{"compound": "a-InGaZnO₄ at a low density of 4.75 g/cm³", "system": "O atom (bonded to 3 In; 3.40 Å from the defect) at interstitial H (charge -1; as a hydroxyl; nearest metals In at 2.5 Å, Zn at 2.5 Å, In at 2.8 Å, Ga at 2.9 Å and In at 3.0 Å)", "method": "DFT-r2SCAN", "remark": "not checked against measurements; a learned potential made the glass; metals trap two of the electrons, and in HSE06 such forms are almost never as stable as charge +1; without the cell's charged background, about 0.2 eV higher per unit of positive charge; with the core hole its sign may differ", "initial-state ΔBE(O 1s) vs. the O mean in the defect-free film [eV]": -0.11, "O 1s binding energy shift in the initial-state approximation, relative to the same atom without the defect [eV]": 0.02}